DFT results

At the hybrid DFT (HSE06) level, an Al_Ge center in layered monoclinic germanium disulfide (site 4e at 0.17 0.69 0.78) shows a (0/+1) charge transition level above the VBM of 0.55 eV, a (0/+1) charge transition level below the CBM of 2.92 eV, a (-1/0) charge transition level above the VBM of 0.60 eV and a (-1/0) charge transition level below the CBM of 2.87 eV.
At the r²SCAN with HSE06 band edges level, a V_F center in monoclinic Ba2TiOF6 (space group Cc) (site 4a at 0.32 0.46 0.05) (remark: further charges may be stable; Its formation energy is below zero at every Fermi level, so either the crystal takes up this defect in bulk, or a competing phase that would limit it isn't listed) shows a (0/+1) charge transition level above the VBM of 4.20 eV and a (0/+1) charge transition level below the CBM of 1.66 eV.
According to r²SCAN with HSE06 band edges, V on La's site in LaAgOTe (space group P4/nmm) (remark: further charges may be stable) has a (-1/0) charge transition level above the VBM of 0.90 eV, a (-1/0) charge transition level below the CBM of 1.49 eV, a (-2/-1) charge transition level above the VBM of 2.04 eV and a (-2/-1) charge transition level below the CBM of 0.36 eV.
At the DD-RSH-CAM level, Br on Se's site in PtGeSe (space group Pca21) (remark: further charges may be stable) shows a (0/+1) charge transition level above the VBM of 0.65 eV and a (0/+1) charge transition level below the CBM of 0.00 eV.
According to DFT (r2SCAN), a nearest-neighbor H_i–V_Al pair in θ-alumina (space group C2/m) (remark: v_Al–H_i(-4) may not be converged) has a (-4/-2) charge transition level above the VBM of 5.42 eV.
According to r²SCAN+rVV10 with HSE06 band edges, a N_S center in rhombohedral MgGa2Se2S2 (space group R-3m) (remark: further charges may be stable) has a (-1/0) charge transition level above the VBM of 0.72 eV and a (-1/0) charge transition level below the CBM of 1.66 eV.
According to hybrid DFT (HSE06), F on O's site next to a vacancy of Si in HfSiO4 (space group I41/amd) (remark: F_O–v_Si(+1) can rearrange into a lower defect; the host may rearrange around F_O–v_Si(+1); the host may rearrange around F_O–v_Si(0); F_O–v_Si can rearrange into a lower defect) has a (0/+1) charge transition level above the VBM of 1.85 eV and a (0/+1) charge transition level below the CBM of 5.39 eV.
At the r²SCAN with HSE06 band edges level, a H_i center in monoclinic calcium metaphosphate (space group Cc) shows a (-1/+1) charge transition level above the VBM of 4.47 eV and a (-1/+1) charge transition level below the CBM of 3.22 eV.
According to r²SCAN with HSE06 band edges, a V_Y center in tetragonal yttrium oxyfluoride has a (+2/+3) charge transition level above the VBM of 0.74 eV, a (+2/+3) charge transition level below the CBM of 5.89 eV, a (-3/-2) charge transition level above the VBM of 2.29 eV and a (-3/-2) charge transition level below the CBM of 4.34 eV.
According to r²SCAN with HSE06 band edges, a V_O center in monoclinic rubidium lanthanum tungstate (space group C2/m) (site 4i at 0.49 0 0.65) has a (-2/-1) charge transition level above the VBM of 4.66 eV and a (-2/-1) charge transition level below the CBM of 0.53 eV.
According to hybrid DFT (HSE06), a H_i center in tetragonal scandium tellurate (space group P4_2/mnm) has a (-1/+1) charge transition level above the VBM of 3.04 eV and a (-1/+1) charge transition level below the CBM of 1.31 eV.
At the DD-RSH-CAM level, a V_S center in monoclinic Ag4HgGe2S7 (space group Cc) (site 4a at 0.39 0.19 0.61) (remark: further charges may be stable) shows a (0/+2) charge transition level above the VBM of 0.77 eV and a (0/+2) charge transition level below the CBM of 1.26 eV.
At the DD-RSH-CAM level, a F_O center in tetragonal tritin tetroxide (space group P4_2/mbc) (site 8g at 0.33 0.83 0.25) shows a (-1/+1) charge transition level above the VBM of 2.12 eV and a (-1/+1) charge transition level below the CBM of 0.80 eV.
According to r²SCAN with HSE06 band edges, a Sb_Sn center in tetragonal zinc orthostannate (space group P4_122) has a (0/+1) charge transition level above the VBM of 3.23 eV and a (0/+1) charge transition level below the CBM of 0.03 eV.
At the hybrid DFT (HSE06) level, a Nb_Ti center in cubic Sr6TiO8 (space group Fm-3m) (remark: further charges may be stable) shows a (0/+1) charge transition level above the VBM of 4.09 eV and a (0/+1) charge transition level below the CBM of 0.66 eV.
At the DD-RSH-CAM level, a N_O center in tetragonal ScGeSbO6 (space group P4_2nm) (site 4c at 0.18 0.18 0.49) shows a (0/+1) charge transition level above the VBM of 0.47 eV, a (0/+1) charge transition level below the CBM of 4.63 eV, a (-1/0) charge transition level above the VBM of 3.24 eV and a (-1/0) charge transition level below the CBM of 1.87 eV.